First-principles data

With HSE06, we obtain for SnHfSi2O8 (P-1, no. 2) (remark: doubtful: it includes the strain energy of another functional's geometry) an energy of mixing from SnSi3O8 and SnHf3O8 in the C2/m structure of 53.31 meV/atom.